DFT results

We ran optB86b-vdW on a sheet of Mo2S2SeTe (C2/m) (2 layers) and found that its CBM depth below vacuum is 4.5 eV.
We ran r2SCAN+rVV10 on a neutral Sc-on-Cr antisite in ScWCr4 (F-43m) (24-atom cell) and found that its electronic DOS in a window of about ±0.4 eV centered on the Fermi energy is 0.564 states/eV per atom.
We ran rVV10 on ordered Hf0.75Zr0.25Se0.25Te1.75 (#8) and found that its electronic DOS in a window of about ±0.4 eV centered on the Fermi energy is 0.289 states/eV per atom.
When the ScFeIrRh (110) surface (#216) (8.7 Å film) is calculated with BEEF-vdW, the total magnetic moment per atom is 1.0 μ_B/atom.
When Na2ScAgCl6 (#146) is calculated with HSE06, the theoretical widest band gap in the vicinity of the Fermi level is 4.559 eV and the theoretical energy gap between occupied and unoccupied states is 4.559 eV.
We ran r2SCAN on the SrPt2GaAl (100) surface (#119) (8.4 Å film) and found that its electronic DOS in a window of about ±0.2 eV centered on the Fermi energy is 0.431 states/eV per atom.
We ran r2SCAN+D3(BJ)-ATM on the (100) surface of CaPt2GaSi (P4/nmm) (6.2 Å film) and found that its work function Φ is 4.0 eV.
We ran r2SCAN on BaEuCu2Ga4 (#38) and found that its ΔH_mix relative to BaCuGa2 (Cmcm) and EuCuGa2 (Cmcm) is 29.24 meV/atom, its Poisson's ratio (Hill) is 0.297, its longitudinal sound velocity vl (polycrystalline) is 3.643 km s⁻¹, its transverse elastic wave velocity in the polycrystal is 1.958 km s⁻¹ and its Debye characteristic temperature from elastic data is 234.3 K.
We ran r2SCAN on VMnCo4Ga2 (#166) and found that its unit-cell parameter a is 4.034 angstrom and its c-axis length is 19.74 angstrom.
When Fe10Co12AlIn (C2/m) is calculated with PBEsol, the electronic DOS in a window of about ±0.4 eV centered on the Fermi energy is 0.790 states/eV per atom, the spin polarization ratio near the Fermi energy is -56.29 %, the largest on-site spin moment is 2.798 Bohr magnetons and the ΔH_mix relative to Fe5Co6In (Immm) and Fe5Co6Al (Immm) is 2.082 meV/atom.
When Sb substituting for Se (next to 3 Mg and 3 Pb) in MgPb3Se2Te2 (R3m) (1 in 8) is calculated with HSE06 (remark: doubtful), the total spin magnetic moment of the cell is 0.250 Bohr magnetons and the largest on-site spin moment is 0.076 Bohr magnetons.
When a substitutional Pt impurity at the Pd site in ScPd2Zn3 (#191) (25% Pt) is calculated with HSEsol, the electronic DOS in a window of about ±0.4 eV centered on the Fermi energy is 0.438 states/eV per atom.
We ran PBEsol on Rb2CuAgZn2S4 (#12) (remark: doubtful) and found that its hole effective mass mh* harmonically averaged over directions is 0.763 m_e.
When the La4YIn5 (110) surface (#123) (5.4 Å film) is calculated with optB88-vdW, the work function Φ is 3.2 eV.
When a substitutional La impurity at the Ca site (4-fold site) in CaHfO3 (#63) (1 in 8) is calculated with r2SCAN+rVV10, the ΔE_sub is 1.1 eV.
We ran HSE06 on Na3InP2O8 (#12) and found that its theoretical widest band gap in the vicinity of the Fermi level is 5.373 eV and its theoretical energy gap between occupied and unoccupied states is 5.373 eV.
When TaCoGe (#62) is calculated with OFR2 (remark: doubtful: it includes the strain energy of another functional's geometry), the formation energy from the elements is -0.4 eV/atom.
We ran PBEsol on a neutral vacant Co site in CoNi4 (#166) (35-atom cell) and found that its mean outward relaxation of the nearest neighbours around the defect is -0.024 angstrom and its largest host-atom relaxation distance is 0.031 angstrom.
When a neutral vacant Be site (site 3 of 3) in Be3Nb (#166) (48-atom cell, Nb-rich) is calculated with r2SCAN+D3(BJ)-ATM, the E_form is 2.5 eV.
When CsPtF6 (R-3m) is calculated with PET-MAD-S 1.6 (machine-learned potential), the atomic volume is 18 Å3/atom.
We ran PBEsol on the (010) surface of Ba2PtAuAl4 (Amm2) (6.4 Å film) and found that its γ_surf is 1.1 J m-2.
We ran r2SCAN on a neutral vacant Sc site (13-fold site) in Sc3Co2Ga (#123) (24-atom cell, from the pure elements) (remark: doubtful) and found that its E_form is 3.2 eV.
When the neutral Si self-interstitial in Sc2FeSiSn (#12) (30-atom cell, from the pure elements) is calculated with LDA (remark: doubtful: it includes the strain energy of another functional's geometry), the E_form is 0.9 eV.
We ran r2SCAN on a substitutional N impurity at the As site (6-fold site) in WAs2 (#12) (1 in 24) and found that its electronic DOS in a window of about ±0.4 eV centered on the Fermi energy is 0.383 states/eV per atom.